[DFT-r2SCAN] ordered Hf₀.₅Zr₀.₅O₂ in P1̄, no. 2, beryllium incorporated on the hafnium sublattice (Be_Hf), atomically ordered alloy (remark: this charge state isn't settled): Bader charge of the Be atom in charge state +2 = 1.77 e, Bader charge of the Be atom in charge state +1 = 1.77 e, Bader charge of the Be atom in charge state -2 = 1.76 e
[RPBE//r2SCAN+rVV10] α-AlF3(01-12) at its sixfold site, ligand transfer F* + Sn(acac)2 → acac* + SnF(acac), which hands acac to a top Al atom (originally bonded to 6 F), 1.92 nm² cell (remark: not checked against measurements; the product has a lower form): E_rxn, isolated reactants to isolated products = -0.46 eV, E_des of the gaseous product = 1.16 eV
[DFT-r2SCAN] Al2Sc in Fd-3m, free-standing 0.46 nm diameter [110] nanowire, 5 atoms per repeat, as Al3Sc2 (remark: not checked against measurements; magnetic here, unlike the bulk, perhaps spuriously): energy ΔE above the bulk crystal at T = 0 K with Sc metal as the reservoir for atoms in excess of stoichiometry = 1.657 eV per atom, surface energy per nominal area at 0 K (excess atoms referenced to Sc metal) = 1.71 J m⁻²
[DFT-r2SCAN] interstitial O in amorphous In-Zn oxide (In:Zn = 1:2), mean over sites (remark: a learned potential made the glass; not checked against measurements, and a related check on crystals missed; the RPA puts such levels lower in energy): E_CBM - E(0/-2) = 0.59 eV
[transition-state theory with Eckart tunneling on PW6B95-D3(BJ)//ωB97X-D3(BJ)] gas-phase reaction Ru(C2H5)Cp(CO)2 + SiCl(OSiH3)3 → Ru(C2H5)Cl(CO)2 + Si(OSiH3)3(cyclo[CHCHCHCHCH]), second reactant: a molecular model of a chloride; surface modeled: silica (remark: not checked against measurements): log10 of the high-pressure-limit rate constant (cm³ molecule⁻¹ s⁻¹) at 100 °C = -45.3, log10 of the high-pressure-limit rate constant (cm³ molecule⁻¹ s⁻¹) at 200 °C = -39.5, log10 of the high-pressure-limit rate constant (cm³ molecule⁻¹ s⁻¹) at 300 °C = -35.6, log10 of the high-pressure-limit rate constant (cm³ molecule⁻¹ s⁻¹) at 400 °C = -32.9
[r2SCAN+rVV10] amorphous phase of GeSe₂, one He atom, static geometry at the minimum-energy site of one simulation cell, centre 3.28 Å from the closest atom of the guest-free glass, closest contact He···Se = 3.29 Å (remark: a learned potential made the glass): q_Bader(He) = -0.02 e, maximum atomic displacement of the glass = 0.05 Å, host strain energy = 0.00 eV
[r2SCAN with HSE06 band edges] wurtzite beryllium oxide, erbium incorporated on the beryllium sublattice (Er_Be) (remark: the carriers may be the host's own; this method missed its lab check on levels): zero-phonon transition energy for hole capture by the q = 0 defect = 8.03 eV, Franck–Condon shift for hole capture at charge 0 = 1.24 eV, average phonon energy for hole capture in charge state 0 = 101 meV, lower bound on the electron–phonon coupling strength (Huang–Rhys S) for hole capture at defect charge 0 = 12.2, classical activation barrier to radiationless hole capture at a centre of charge 0 = 9.33 eV, emission bandwidth at 300 K for hole capture by a center of charge 0 = 0.85 eV
[DFT-r2SCAN] bulk AlSb (F-43m) in which 1.56% of the aluminum sites are occupied by magnesium (impurity density 2.7×10²⁰ cm⁻³), periodically arranged neutral impurities, cell dimensions from r2SCAN+rVV10 for the undoped crystal, no spin-orbit interaction (remark: the same calculation in HSE06 missed its lab check): optical effective mass of the valence-band holes = 0.422 m_0, Drude plasma frequency = 0.935 eV
[PBEsol ΔSCF on r2SCAN+rVV10 geometries] bare Ir(111), Si atom (bonded to 3 H, and to Ir of the surface) of intact adsorbed SiH3, coverage 0.98 per nm² (remark: not checked against measurements; at best metastable, as a reacted form is lower): work-function-corrected Si 2p3/2 binding energy shift vs. Si with 4 bonded H neighbours in SiH₄ vapour (Φ of the adsorbate-free surface added) = -2.60 eV
[RPBE//rev-vdW-DF2] the reaction CH3OH* → CH3O* + H* on Mo(321) precovered with 2.4 (Cp) per nm², 1.67 nm² cell (remark: the layer has a lower arrangement that the search missed; the reactant is unbound in this method, so this means little): barrier height from the adsorbed reactant to the transition state = 0.41 eV
[r2SCAN with HSE06 band edges] rutile magnesium fluoride in P4₂/mnm, no. 136, iron interstitial defect (Feᵢ) (remark: a lower state may be missing; the guest may have taken a host atom's site; a further charge may be stable): lower end of the stable charge-state range = -1 e
[binary-encounter-Bethe (BEB) theory on G0W0 levels//ωB97X-D3(BJ)] gaseous TiCl3(NH3), name: amminetrichlorotitanium (remark: not checked against measurements): peak value of the total electron ionisation cross-section Q_ion = 17.4 Å², position of the maximum in the electron ionisation cross-section = 70 eV
[DFT-r2SCAN] wurtzite aluminum nitride in P6₃mc, no. 186, hydrogen-hafnium pair (Hᵢ–Hf_Al), charge 0, Cs symmetry, atom: the defect's H, with 2 Al, 1 Hf and 1 N as neighbours: on-site IFC along the stiffest principal axis (rest of the lattice fixed) = 13.0 eV/Å², middle eigenvalue of the on-site force-constant matrix with all other atoms held fixed = 7.91 eV/Å², smallest eigenvalue of the on-site force-constant matrix with all other atoms held fixed = 5.89 eV/Å², harmonic zero-point energy difference (H minus D) = 83 meV
[PBE0-D3(BJ)//ωB97X-D3(BJ)] intermediate formed when IrHF₅ undergoes gas-phase ligand exchange with BH₃ to yield IrH₂F₄ and BH₂F, quartet, whose only reacting bonds are the old B-H and the new B-F (remark: not checked against measurements; strong spin-orbit coupling is left out): ΔH(298 K) relative to separated reactants = -180.9 kJ/mol
[r2SCAN+rVV10 on rev-vdW-DF2 geometries] unmodified RuAl (110) surface, ordered monolayer of the carboxylic acid C13H26O2 (R-COOH → RCOO* + ½ H2, R = dodecyl), 3.19 molecules per square nanometre, with 2 in the computational cell (remark: not checked against measurements; r2SCAN+rVV10's magnetism here may be an artefact): average reaction energy per adsorbate (uncoated surface and gas as reference, negative = favourable) = -2.25 eV, bare-substrate work function = 4.81 eV
[transition-state theory on r2SCAN+rVV10] NH₂/NH-terminated β-Si₃N₄(0001) (6.0 and 6.0 nm⁻², respectively), reaction N-H* + TiF4 → N-TiF3* + HF (first ligand exchange), computational cell spanning 1.50 nm^2 (remark: this method missed its lab check on barriers; the products lie above the transition state): log10 of the barrier-crossing rate in s⁻¹ per vacant site from the gas phase at 300 °C and 1 Torr = 0.2, log10 of the barrier-crossing rate in s⁻¹ per vacant site from the gas phase at 400 °C and 1 Torr = 0.4, log10 surface reaction rate constant (s⁻¹, from the adsorbed state, 100 °C) = -4.6, log10 surface reaction rate constant (s⁻¹, from the adsorbed state, 200 °C) = -0.8, log10 surface reaction rate constant (s⁻¹, from the adsorbed state, 300 °C) = 1.7, log10 surface reaction rate constant (s⁻¹, from the adsorbed state, 400 °C) = 3.4